| Formula | System | Theory | Remark | +2/+1 trap level above the valence band edge of 4H-SiC [eV] | +2/0 trap level above the valence band edge of 4H-SiC [eV] | +1/0 trap level above the valence band edge of 4H-SiC [eV] |
|---|---|---|---|---|---|---|
| Si vacancy with added 4 H near the interface of nitrided SiO2 on 4H-SiC(11-20) | 2.2 Å into the 4H-SiC from interface 1 | DFT-HSE06 | one site in one model; one charge is only metastable; this method missed its lab check | -0.05 | -0.28 | -0.51 |